{"formula": "MoIr/indium phosphide (110) interface", "xc": "r²SCAN with HSE06 band edges", "remark": "this method failed its lab check", "Schottky barrier to the conduction band [eV]": 0.24, "Schottky barrier to the valence band [eV]": 1.10}
{"formula": "Ca2ZnN2 (001)/indium nitride (10-10) interface", "xc": "r²SCAN+rVV10", "W_sep [J/m²]": 1.29, "shortest nearest-neighbor distance across the interface [Å]": 2.25, "interface dipole barrier [eV]": -2.67}
{"formula": "hafnium tritelluride (001)/lanthanum oxyfluoride (100) interface", "xc": "r²SCAN+rVV10", "remark": "this method failed a lab check: work of separation", "W_sep [J/m²]": 0.35}
{"formula": "hexagonal boron nitride (0001)/selenium (10-10) interface", "xc": "r²SCAN+rVV10", "W_sep [J/m²]": 0.27, "shortest nearest-neighbor distance across the interface [Å]": 3.45, "interface dipole barrier [eV]": -0.14}
{"formula": "ferroelectric orthorhombic zirconia (100)/RuGe (100)", "xc": "r²SCAN+rVV10 with HSE06 band edges", "VBM of ZrO2 relative to RuGe [eV]": -3.77, "CBM of ZrO2 relative to RuGe [eV]": 1.19}
{"formula": "Na as an interstitial at the interface of SiO2 on Si(001), rough model", "case": "1.69×10¹⁴ per cm²", "xc": "HSE06 hybrid DFT", "remark": "includes band bending; an idealized interface; this method failed its lab check", "dopant-induced potential step at the SiO2/Si interface (positive when SiO2 bands rise relative to Si) [eV]": -1.40}
{"formula": "TaVO5 (100)/disilicon dinitride oxide (100)", "xc": "r²SCAN+rVV10 with HSE06 band edges", "VBM of TaVO5 relative to Si2N2O [eV]": -0.19, "CBM of TaVO5 relative to Si2N2O [eV]": -3.34}
{"formula": "I-42d ZnGeP2(100) on I4/mmm Ba4Sb2O(001)", "xc": "r²SCAN+rVV10 with HSE06 band edges", "VBM of ZnGeP2 relative to Ba4Sb2O [eV]": -0.35, "CBM of ZnGeP2 relative to Ba4Sb2O [eV]": 0.56}
{"formula": "Ga2AsP (112) [zincblende (110)]/zinc germanium phosphide (110), lattice match 3", "xc": "HSE06 hybrid DFT", "remark": "not checked against measurements", "VBM of Ga2AsP relative to ZnGeP2 [eV]": 0.23, "CBM of Ga2AsP relative to ZnGeP2 [eV]": 0.13}
{"formula": "amorphous SiO2/predominantly crystalline HfO2 with an oxide layer of 50% phosphorus and 50% uranium", "xc": "r²SCAN with HSE06's opening", "remark": "a learned potential made the glass", "computed VBM-to-CBM gap of the slab [eV]": 2.727}
{"formula": "ZrAg/aluminum nitride (000-1) interface", "xc": "r2SCAN meta-GGA", "interface energy [J/m²]": 2.15}
{"formula": "palladium (100)/thorium(IV) nitride (0001)", "xc": "r²SCAN+rVV10 with HSE06 band edges", "remark": "this method failed a lab check: a barrier's change between two metals on one substrate", "Schottky barrier to the conduction band [eV]": 1.55, "Schottky barrier to the valence band [eV]": 0.68}
{"formula": "strontium stannate (010)/barium calcium tungstate (001) interface", "xc": "r²SCAN+rVV10", "W_sep [J/m²]": 3.07, "shortest nearest-neighbor distance across the interface [Å]": 1.97, "interface dipole barrier [eV]": 1.80}
{"formula": "magnesium (0001) deposited on silicon nitride (10−10) (α-silicon nitride type)", "xc": "r²SCAN+rVV10", "interface distance d_int [Å]": 1.58}
{"formula": "Ti3Rh5 on Ge(110)", "xc": "r²SCAN with HSE06 band edges", "remark": "this method failed its lab check", "Schottky barrier to the conduction band [eV]": 0.54, "Schottky barrier to the valence band [eV]": 0.11}
{"formula": "In0.3125Al0.0625Ga0.625Sb/Al0.4375Ga0.5625Sb heterojunction (substrate: Al0.5Ga0.5Sb(001))", "xc": "HSE06 with spin–orbit coupling", "CBM of Al0.4375Ga0.5625Sb relative to In0.3125Al0.0625Ga0.625Sb [eV]": 0.416, "VBM of In0.3125Al0.0625Ga0.625Sb relative to Al0.4375Ga0.5625Sb [eV]": 0.252, "computed E_g(In0.3125Al0.0625Ga0.625Sb) [eV]": 0.452, "computed E_g(Al0.4375Ga0.5625Sb) [eV]": 1.120}